## hexagonal CsZrBr3 (space group P63/mmc)
WC results
calculated band gap: 0.0 eV

## zinc-blende CdSe (space group F-43m), (110) slab, 8.6 Å thin film
HSE06@PBE results
calculated band gap: 2.2 eV
lab value: bulk CdSe (sphalerite, F-43m): band gap 1.7 eV (300 K, direct)

## orthorhombic TlGaAlP3 (space group Imm2)
PBE results
calculated band gap: 0.7 eV

## monoclinic Ga4P3As (space group Cm)
HSE06@PBE results
calculated band gap: 2.2 eV
lab value: GaP0.75As0.25 (alloy, F-43m): band gap 2.12 eV (300 K, indirect, single-crystal epitaxial film, optical measurement)

## monoclinic HfZrO4 (space group P21/m), (010) slab, 5.4 Å thin film
PBE results
calculated band gap: 3.7 eV

## Al, (0001)-oriented slab, ≈12 Å thick, Al → Co substitution at the outermost Al sites
revPBE results
calculated band gap: 0.0 eV

## epsilon-Ti2N (space group P42/mnm), (001) slab, 6.1 Å thin film
PBE results
calculated band gap: 0.0 eV

## chalcopyrite CdGeP2 (space group I-42d)
PBE results
calculated band gap: 0.9 eV
lab value: band gap 1.72 eV (chalcopyrite)